Simulation summary

At the DFT-PBEsol level, a neutral Ba-site vacancy (VBa) in Ba2TlNbO6 [R-3, #148] (40-atom cell, μ_i = μ_i(pure element)) shows an E_f of 9.05 eV.

Measurements on NiTiO3 (R-3) find an ordered moment of 2.2 μB (trigonal, for Ni, 4.2 K). At the DFT-HSE06 level, ilmenite-type nickel(II) titanate (remark: not the ground state) shows a calculated max. energy gap near E_F of 4.081 eV, a calculated occupied-unoccupied gap of 4.081 eV and a highest spin magnetic moment among all atomic sites of 1.740 μ_B.

At the DFT-PBEsol level, MnCo2Bi3S6 [C2/m] shows a magnetization M of 0.18 μB/atom.

According to PBEsol+DMFT, a La atom occupying a Ba lattice site (LaBa) in BaRh2Zn2 [I4/mmm, #139] (substitution level 1/5) has a largest persistent d-electron local moment in the paramagnet of 0.034 μ_B and a highest instantaneous on-site magnetic moment of the d electrons of 1.016 μ_B.

At the r²SCAN+D3(BJ)-ATM+SOC level, the (001) surface of lutetium niobate (LuNbO4) [C2/m, #12] (13.5 Å thick) shows a calculated E_gap of 3.67 eV.

According to DFT-r2SCAN, a neutral Sr vacancy in BaSrFe2O6 [P4/mmm] (40-atom cell, from the pure elements) has an E_f of 9.47 eV.

At the DFT-HSE06 level, LaYTa2O8 [C2] shows a calculated E_gap of 5.62 eV.

At the DFT-HSE06 level, triclinic CaGe2O5 shows a calculated max. energy gap near E_F of 4.610 eV and a calculated occupied-unoccupied gap of 4.610 eV.

According to r²SCAN+rVV10, P substituting for S (site 3 of 4) in PtSSe [P3m1] (25% P) has a lattice constant a of 3.659 Å, a unit-cell edge length c of 20.02 Å, an average distance from the impurity site to the 3 nearest atoms of 2.376 Å and a relative change in volume per atom of -3.472 %.

According to DFT-HSE06, Pb substituting for Pt in RuPtNiAl3 [P4mm] (1 in 4) has a density of states within about 0.4 eV of the Fermi energy of 0.278 states/eV per atom.

According to DFT-HSE06, a (110)-oriented rock-salt radium oxide surface (16.0 Å thick) has a calculated E_gap of 2.12 eV.

According to DFT-HSE06, a neutral Ta vacancy (site 1 of 3) in Ti5Ta3C4 [Cm] (24-atom cell, from the pure elements) (remark: doubtful: it includes the strain energy of another functional's geometry) has an E_f of 4.35 eV.

At the DFT-r2SCAN level, the (110) surface of Rb2TeSe2 [Cmc21] (12.7 Å film) shows a surface formation energy of 0.20 J/m^2.

According to mTASK, Ni3Cu [Imm2, #44] has a density of states within about 0.2 eV of the Fermi energy of 0.924 states/eV per atom, an average electron speed at the Fermi level of 3.009 10⁵ m/s, a near-E_F spin polarization of -71.39 % and a highest spin magnetic moment among all atomic sites of 0.720 μ_B.

According to DFT-HSE06, Nb substituting for Mo (site 2 of 2) in Mo2Ir5Pt [Amm2] (1 in 8) (remark: doubtful: it includes the strain energy of another functional's geometry) has a substitution energy E_sub of -1.67 eV.

At the PET-OMat-S (machine-learned potential) level, ZrTa2Al4 [I4/mmm, #139] shows a C44 of 78.91 GPa, a ν (Hill average) of 0.241, a polycrystalline longitudinal sound velocity of 5.600 km s⁻¹, a polycrystalline transverse sound velocity of 3.272 km s⁻¹ and an elastic-constant Debye temperature T_D of 414.3 K.